Compound, Case, Theory, Remark, Co 3d share of the extra electron's orbital in the rearranged anion [%], C 2p share of the extra electron's orbital in the rearranged anion [%], Root-mean-square radius of the extra electron's orbital in the rearranged anion [Å]
gaseous CoCp(C4H6), name: (butadiene)(cyclopentadienyl)cobalt, ωB97M-V//ωB97X-D3(BJ), a ground state's spin is unsure, 91, 6, 1.0